compound & case & method & remark & result \\
\hline
free pair of neutral bromine and silver atoms & lowest electronic state found & scalar-relativistic r2SCAN & - & highest occupied orbital energy (1.3 Å apart) -6.61 eV; highest occupied orbital energy (1.4 Å apart) -6.49 eV; highest occupied orbital energy (1.5 Å apart) -6.41 eV; highest occupied orbital energy (1.6 Å apart) -6.38 eV; highest occupied orbital energy (1.8 Å apart) -6.37 eV; highest occupied orbital energy (2 Å apart) -6.39 eV \\
O vacancy holding one H in amorphous Ga-Zn oxide (Ga:Zn = 1:5) & 21 sampled sites that can trap electrons, Fermi level at the conduction band minimum & DD-PBE0 & a learned potential made the glass; not checked against measurements & share of sites whose stable charge is +1 76 %; share of sites whose stable charge is -1 24 % \\
amorphous phase of In-Ga-Zn-O with 1:3:2 cation stoichiometry & O atom (bonded to 2 Ga and 1 Zn at 1.83 to 1.98 Å), defect-free, quenched sample 2 & r2SCAN with semicore states & such values missed their lab check; a learned potential made the glass & quadrupole coupling C_Q of ¹⁷O 3.92 MHz \\
(111) surface of CaF2 & reaction Ca* + 2 F* + 2 Al(CH3)3(g) → Ca vacancy + Ca(CH3)2(g) + 2 AlF(CH3)2(g) at a top Ca atom (originally bonded to 7 F), 1.52 nm² cell & HSE06-D3(BJ)//r2SCAN+rVV10 & r2SCAN+rVV10 missed its lab check on which materials etch & overall reaction energy per atom removed 7.72 eV \\